With DFT (r2SCAN), we obtain for CsKPb2O3 [C2] a static k value of 9.6. With DFT (r2SCAN), we obtain for rock-salt CaO [Fm-3m] a static k value of 14.0. As measured, it has a static permittivity of 11.8 (NaCl type). With DFT (PBEsol), we obtain for RbMgAsBr$_{5}$Cl [No. 1] a static k value of 9.8. With DFT (PBEsol), we obtain for ordered AlP$_{0.4}$As$_{0.6}$ [No. 119] (-1% equibiaxial strain in (110)) a static k value of 11.1. With r2SCAN+D3(BJ), we obtain for CaGeO$_{3}$ perovskite [No. 62] a static k value of 17.4. When it is measured, the static permittivity is 25 (perovskite, approximate, decompressed high-pressure phase, infrared reflectivity). Calculations on GaBP$_{2}$ [No. 160] with DFT (PBEsol) (remark: doubtful) yield a static k value of 11.6. With DFT (PBEsol), we obtain for NaCa$_{2}$PO [No. 123] (remark: doubtful) a static k value of 28.1. With DFT (r2SCAN), we obtain for SrBi$_{2}$SnO$_{6}$ [No. 146] a static k value of 37.1.